Q: What does ωB97M-V/SMD//B3LYP-D4 give for the intermediate in the aqueous oxidation of the Si-Ge bond of SiH(GeH3)2-GeH3 (a cluster model of SiGe) by H2O2 with F⁻ (3 further explicit waters, etchant at 1 mol/L, its parts already together, multistep oxidation; at this point: adduct)?
A: The Si-Ge Wiberg bond order (bond to the leaving group) is 0.93, the charge of the central Si in Knizia's intrinsic atomic orbital scheme is 0.45 e, the IAO charge q(Ge) of the leaving atom is 0.18 e and the Wiberg bond index of the newly formed Si–O bond is 0.36.

Q: What does ωB97M-V/SMD//B3LYP-D4 give for SiH2(GeH3)-GeH3 + F⁻ in water, first intermediate of Si-Ge bond cleavage (cluster model of SiGe) (2 further explicit waters, etchant at 1 mol/L, associative path; at this point: adduct)?
A: The Si-Ge Wiberg bond order (bond to the leaving group) is 0.80, the charge of the central Si in Knizia's intrinsic atomic orbital scheme is 0.56 e, the IAO charge q(Ge) of the leaving atom is 0.03 e and the Wiberg bond index of the newly formed Si–F bond is 0.27.

Task: estimate the ωB97M-V/SMD//B3LYP-D4 result for the first intermediate in the aqueous oxidation of the Si-Ge bond of Si(OH)3-Ge(SiH3)3 (a cluster model of SiGe) by HO2⁻ (3 further explicit waters, etchant at 1 mol/L, multistep oxidation; at this point: adduct).
Answer: Si-Ge Wiberg bond order (bond to the leaving group) 0.75, charge of the central Si in Knizia's intrinsic atomic orbital scheme 1.59 e and IAO charge q(Ge) of the leaving atom -0.37 e

Task: estimate the ωB97M-V/SMD//B3LYP-D4 result for transition state 1 of aqueous Si-Ge bond cleavage in Si(GeH3)3-GeH3, modelling SiGe, by OH⁻ as the attacking anion with N(CH3)4⁺ as the cation (3 further explicit waters, etchant at 1 mol/L, its parts already together, associative path; at this point: Si-O forms).
Answer: Si-Ge Wiberg bond order (bond to the leaving group) 0.85, charge of the central Si in Knizia's intrinsic atomic orbital scheme 0.18 e, IAO charge q(Ge) of the leaving atom 0.08 e and forming-bond Si–O Wiberg index 0.17